Simulation summary

| Crystal | System | Functional | Remark | Conduction band minimum below the vacuum level [eV] |
|---|---|---|---|---|
| TiGeTe4 | neutral Te antisite on the Ti site in a sheet, calculated in a cell of 36 atoms | DFT (r2SCAN) | doubtful | 4.07 |